Calculated properties

C_Si defect near the polar-face SiO₂/4H-SiC interface, 0.8 Å into the 4H-SiC from interface 1, the Si face, (0001), of 4H-SiC against SiO2, at a site bonded to 3 C + 1 O by HISS (remark: one site in one model; a metastable level in HSE06; not converged with the cell's size; the same calculation in HSE06 missed its lab check) => transition level above valence band of 4H-SiC (-1/-2) 3.49 eV
missing O atom near the interface of Al₂O₃ with 4H-SiC(0001), 4H-SiC(0001̄)/a-Al₂O₃, C face, interface 2, 1.8 Å into a-Al₂O₃, site coordinated by 3 Al by HISS (remark: one site in one model; the glass itself may hold the carrier; the same calculation in HSE06 missed its lab check) => transition level above valence band of 4H-SiC (0/-1) 2.74 eV